Simulation summary

- a free-standing (-111) film of 5 cation layers cut from monoclinic (P21/c) Hf0.5Zr0.5O2, Hf and Zr in alternate planes, with 1 × (O replaced by 2 F) on each face per 44 Å² cell: r2SCAN+rVV10 (remark: not checked against measurements) mean cation Bader charge QB in cation layer 1 from the higher-vacuum-level side 2.67 e, mean cation Bader charge QB in cation layer 2 from the higher-vacuum-level side 2.67 e, mean cation Bader charge QB in cation layer 3 from the higher-vacuum-level side 2.66 e, mean cation Bader charge QB in cation layer 4 from the higher-vacuum-level side 2.67 e, mean cation Bader charge QB in cation layer 5 from the higher-vacuum-level side 2.67 e
- freestanding (110)-oriented monoclinic HfO2 (P21/c) thin film with a thickness of 8 cation layers, with 1 HCl taken up on each face per 38 Å² cell: r2SCAN+rVV10 (remark: not checked against measurements) mean QTAIM charge of the cations in cation plane 1 from the surface (top and bottom averaged) 2.60 e, mean QTAIM charge of the cations in cation plane 2 from the surface (top and bottom averaged) 2.66 e, mean QTAIM charge of the cations in cation plane 3 from the surface (top and bottom averaged) 2.65 e, mean QTAIM charge of the cations in cation plane 4 from the surface (top and bottom averaged) 2.65 e
- slab model of the orthorhombic Pca21 ZrO2 (101) surface (free-standing, 8 cation layers), polar axis c, with 1 × (OH⁻ added on the positive face and H⁺ added on the negative face) per 37 Å² cell: r2SCAN+rVV10 (remark: not checked against measurements) layer-averaged cation Bader charge (cation layer 1, numbered from the positive face of the polarisation) 2.62 e, layer-averaged cation Bader charge (cation layer 2, numbered from the positive face of the polarisation) 2.66 e, layer-averaged cation Bader charge (cation layer 3, numbered from the positive face of the polarisation) 2.68 e, layer-averaged cation Bader charge (cation layer 4, numbered from the positive face of the polarisation) 2.68 e, layer-averaged cation Bader charge (cation layer 5, numbered from the positive face of the polarisation) 2.68 e, layer-averaged cation Bader charge (cation layer 6, numbered from the positive face of the polarisation) 2.68 e